| Compound | Space group | Theory | ΔE relative to Cmce [meV atom⁻¹] |
|---|---|---|---|
| SnBi | P6₃/mmc | PET-OMat-S (machine-learned potential) | 28.81 |